DFT results

When GaAs:Mg (N_Mg = 10^17.2 cm⁻³, T_growth = 520 °C, anion share = 0.6) is calculated with HSE (33% exact exchange) defect energies in mass action (remark: an upper limit), the log10 of the number of compensating elementary charges per cm³ is 12.

We ran HSE (25% exact exchange in Si, 33% in Ge) defect energies with mass action on Ge, doped with 10^20.2 cm⁻³ Al, grown at 720 °C (remark: an upper limit) and found that its log10 of the number of compensating elementary charges per cm³ is 12.

When Nb-doped (10^20.6 cm⁻³) WS2 alloyed with 20% MoS2 and grown at 700 °C with an anion share of 0.8 is calculated with our DFT code (r2SCAN) (remark: an upper limit), the log10 of the number of compensating elementary charges per cm³ is 12.

When Zn-doped CuGaO2 (10^15 cm⁻³) grown at 900 °C with an anion share of 0.9 and a Cu share of 1 is calculated with VASP (PBEsol with hybrid band edges), the log10 of the number of compensating elementary charges per cm³ is 19.39.

We ran HSE06 defect energies in mass action on 4H-SiC, doped with 10^17.2 cm⁻³ Al, grown at 1300 °C with anion share 1 and 10^−1 bar of hydrogen, annealed at 1200 °C (remark: hydrogen from H2 or its compound with the anion, whichever gives it the lower chemical potential; an upper limit) and found that its log10 of the number of compensating elementary charges per cm³ is 12.

We ran VASP (PBEsol with hybrid band edges) on a crystal of Cu2O with magnesium doping of 10^16.7 per cm³, thermally annealed at 775 °C following 1100 °C growth at anion share 1 under hydrogen at 10^−2 bar (remark: hydrogen from H2 or its compound with the anion, whichever gives it the lower chemical potential) and found that its log10 of the number of compensating elementary charges per cm³ is 19.83.

We ran HSE (33% exact exchange) defect energies in mass action on SnS:Na (N_Na = 10^17.6 cm⁻³, T_growth = 250 °C, anion share = 1) (remark: an upper limit) and found that its log10 of the number of compensating elementary charges per cm³ is 12.

We ran HSE06 defect energies with mass action on WS2:Nb (N_Nb = 10^20.3 cm⁻³, T_growth = 1100 °C, anion share = 0.76) (remark: an upper limit) and found that its log10 of the number of compensating elementary charges per cm³ is 12.

We ran HSE (25% exact exchange in Si, 33% in Ge) defect energies in mass action on germanium (dopant: gallium, concentration: 10^20.15 atoms/cm³, growth temperature: 780 °C) (remark: an upper limit) and found that its log10 of the number of compensating elementary charges per cm³ is 12.

When a crystal of GaSb with zinc doping of 10^18.2 per cm³, thermally annealed at 350 °C following 400 °C growth at anion share 0.4 under hydrogen at 10^−3 bar is calculated with HSE (33% exact exchange) defect energies in mass action (remark: an upper limit), the log10 of the number of compensating elementary charges per cm³ is 12.

When WSe2, doped with 10^18 cm⁻³ As, grown at 1000 °C with anion share 0.1 is calculated with VASP (PBEsol with hybrid band edges) (remark: an upper limit), the log10 of the number of compensating elementary charges per cm³ is 12.

When BAs:Be (N_Be = 10^18.45 cm⁻³, T_growth = 900 °C, anion share = 1) is calculated with our DFT code (r2SCAN) (remark: an upper limit), the log10 of the number of compensating elementary charges per cm³ is 12.

When CuAlO2 grown in a hydrogen ambient (10^−0.5 bar, 1100 °C, anion share 1, Cu share 0) with Mg at a doping level of 10^17.6 cm⁻³ and given a post-growth anneal at 550 °C is calculated with VASP (PBEsol) (remark: hydrogen from H2 or its compound with the anion, whichever gives it the lower chemical potential), the log10 of the number of compensating elementary charges per cm³ is 16.72.

When a crystal of GaP with zinc doping of 10^17.2 per cm³, thermally annealed at 500 °C following 900 °C growth at anion share 0.3 under hydrogen at 10^−2 bar is calculated with our DFT code (r2SCAN) (remark: an upper limit), the log10 of the number of compensating elementary charges per cm³ is 12.

We ran VASP (PBEsol) on ZnTe:P (N_P = 10^20.2 cm⁻³, T_growth = 400 °C, anion share = 0.3) (remark: an upper limit) and found that its log10 of the number of compensating elementary charges per cm³ is 12.

When WSe2:P (N_P = 10^17.5 cm⁻³, T_growth = 1025 °C, anion share = 0.5) is calculated with VASP (PBEsol) (remark: an upper limit), the log10 of the number of compensating elementary charges per cm³ is 12.

We ran HSE (33% exact exchange) defect energies in mass action on a solid solution of 10 mol% GaAs in GaSb, Zn-doped at a level of 10^18.85 cm⁻³, grown under hydrogen (10^−1 bar, 400 °C, anion share 0.7) and thermally annealed at 400 °C (remark: an upper limit) and found that its log10 of the number of compensating elementary charges per cm³ is 12.

We ran VASP (PBEsol with hybrid band edges) on MoSe2:Nb (N_Nb = 10^20 cm⁻³, T_growth = 1100 °C, anion share = 0.7) (remark: an upper limit) and found that its log10 of the number of compensating elementary charges per cm³ is 12.

When InAs with 47% GaAs, doped with 10^19.2 cm⁻³ Be, grown at 500 °C with anion share 0.5 and 10^−1 bar of hydrogen, annealed at 400 °C is calculated with our DFT code (r2SCAN) (remark: an upper limit), the log10 of the number of compensating elementary charges per cm³ is 12.

We ran HSE (25% exact exchange in Si, 33% in Ge) defect energies with mass action on Si, doped with 10^19.5 cm⁻³ B, grown at 1200 °C (remark: an upper limit) and found that its log10 of the number of compensating elementary charges per cm³ is 12.

When GaP:Cd (N_Cd = 10^17 cm⁻³, T_growth = 900 °C, anion share = 0) is calculated with VASP (PBEsol) (remark: an upper limit), the log10 of the number of compensating elementary charges per cm³ is 12.

When SnSe:Na (N_Na = 10^18.35 cm⁻³, T_growth = 300 °C, anion share = 0.9) is calculated with VASP (PBEsol with hybrid band edges) (remark: an upper limit), the log10 of the number of compensating elementary charges per cm³ is 12.

We ran HSE (33% exact exchange) defect energies in mass action on As-doped (10^16.6 cm⁻³) ZnTe alloyed with 10% CdTe and grown at 500 °C with an anion share of 0.5 (remark: an upper limit) and found that its log10 of the number of compensating elementary charges per cm³ is 12.

When 4H-SiC, doped with 10^17.55 cm⁻³ Al, grown at 1500 °C with anion share 1 is calculated with our DFT code (r2SCAN) (remark: an upper limit), the log10 of the number of compensating elementary charges per cm³ is 12.

We ran VASP (PBEsol with hybrid band edges) on GaSe:Zn (N_Zn = 10^16.5 cm⁻³, T_growth = 900 °C, anion share = 0) and found that its log10 of the number of compensating elementary charges per cm³ is 17.56 and its thermodynamic supersaturation is -0.969 eV.

When a crystal of MoS2 with niobium doping of 10^20.65 per cm³, thermally annealed at 600 °C following 600 °C growth at anion share 0.6 under hydrogen at 10^−3.5 bar is calculated with our DFT code (r2SCAN) (remark: hydrogen from H2 or its compound with the anion, whichever gives it the lower chemical potential; an upper limit), the log10 of the number of compensating elementary charges per cm³ is 12.

When Be-doped (10^18.85 cm⁻³) GaAs alloyed with 32% AlAs and grown at 600 °C with an anion share of 0.5 is calculated with VASP (PBEsol) (remark: an upper limit), the log10 of the number of compensating elementary charges per cm³ is 12.

We ran our DFT code (r2SCAN) on silicon–germanium containing 45% germanium and 10^19.87 boron atoms/cm³, annealed at 625 °C following growth at 900 °C in a hydrogen ambient of 10^0 bar (remark: an upper limit) and found that its log10 of the number of compensating elementary charges per cm³ is 12.

We ran VASP (PBEsol with hybrid band edges) on silicon (dopant: boron, concentration: 10^19.23 atoms/cm³, growth temperature: 900 °C) (remark: an upper limit) and found that its log10 of the number of compensating elementary charges per cm³ is 12.

When CuGaS2 with 39% CuAlS2, doped with 10^19 cm⁻³ Zn, grown at 950 °C with anion share 1 and copper share 1 is calculated with VASP (PBEsol), the log10 of the number of compensating elementary charges per cm³ is 17.93 and the thermodynamic supersaturation is -0.577 eV.

We ran HSE (33% exact exchange) defect energies with PBEsol corrections in mass action on Zn-doped (10^17.6 cm⁻³) AlSb alloyed with 50% GaSb and grown at 500 °C with an anion share of 0.27 (remark: an upper limit) and found that its log10 of the number of compensating elementary charges per cm³ is 12.

We ran HSE (33% exact exchange) defect energies in mass action on CuI, doped with 10^15 cm⁻³ Li, grown at 200 °C with anion share 0.8 (remark: an upper limit) and found that its log10 of the number of compensating elementary charges per cm³ is 12.